Computed values

Crystal & Space group & Functional & Result \\
\hline
YCrF6 & #12 & r²SCAN+U+rVV10 & m*_e (∥ layers) 3.7 m₀; density of states effective mass for electrons 5.9 m₀; effective conduction band density of states (300 K) 3.6e+20 cm⁻³; energy offset of the next same-spin conduction band 0.00 eV; energy distance to the bottom of the conduction band of opposite spin 0.78 eV; hole effective mass m_h* 14 m₀ \\
Ba3AsOCl & P21/m & r²SCAN+rVV10 & barium 5p occupation number per atom 5.9; occupied Ba 5p band center relative to the valence band maximum -12.71 eV; arsenic 4s occupation number per atom 1.8; occupied As 4s band center relative to the valence band maximum -8.43 eV; arsenic 4p occupation number per atom 4.9; occupied As 4p band center relative to the valence band maximum -0.50 eV \\